Computed values

monoclinic Al1 As2 Ga8 In1 P8 (space group C2) / DFT (r2SCAN) / formation energy from the elements: -0.50 eV atom⁻¹
orthorhombic ordered Hf₀.₅Ti₀.₅C (space group Pmmn) / BLYP (remark: doubtful: it includes the strain energy of another functional's geometry) / formation energy from the elements: -0.96 eV atom⁻¹
tetragonal La1 Li4 O8 Sb3 (space group I4mm) / DFT (PBEsol) / formation energy from the elements: -1.84 eV atom⁻¹
rhombohedral Bi2 Cu1 K5 (space group R-3m) / DFT (r2SCAN) / formation energy from the elements: -0.42 eV atom⁻¹
trigonal S8 Si3 Zr1 (space group P-3m1) / HSE06+D3(BJ) (remark: doubtful: it includes the strain energy of another functional's geometry) / formation energy from the elements: -0.92 eV atom⁻¹
tetragonal Ba2 Cu1 Ni3 P8 (space group P-4m2) / PET-OMat-S (machine-learned potential) / formation energy from the elements: -0.61 eV atom⁻¹
PtAg4 (space group I4/m) / PET-OMat-S (machine-learned potential) / formation energy from the elements: -0.01 eV atom⁻¹
trigonal Hg2 Mg1 S4 Zn1 (space group P3m1) / DFT (r2SCAN) / formation energy from the elements: -0.75 eV atom⁻¹
tetragonal Ni2 Si4 Ti1 V1 (space group I4/mmm) / DFT (r2SCAN) / formation energy from the elements: -0.39 eV atom⁻¹
Mo3W3Si2 (space group R32) / hybrid DFT (HSE06) / formation energy from the elements: -0.20 eV atom⁻¹
tetragonal Cu1 Ir1 O4 (space group I4₁md) / DFT (PBEsol) / formation energy from the elements: -0.70 eV atom⁻¹
tetragonal Al10 Mn1 Ru5 (space group I4mm) / PET-OMat-S (machine-learned potential) / formation energy from the elements: -0.60 eV atom⁻¹